Simulation summary

Within DFT (r2SCAN), an In DB (neighbors: 2 P, 1 O) near the Al$_{2}$O$_{3}$/InP(001) interface (In-terminated InP) (0.4 Å into the InP from interface 2, the lower cation-terminated (001) face of InP against Al2O3, total charge 0, reaction: In-H + H′2 → In-H′ + HH′) (remark: one path at one site in one model; the products have a lower arrangement; not checked against measurements) is found to have an energy of the transition state relative to the final state of 0.41 eV and a reaction energy ΔE$_{r}$ (E$_{FS}$ − E$_{IS}$) of 0.23 eV.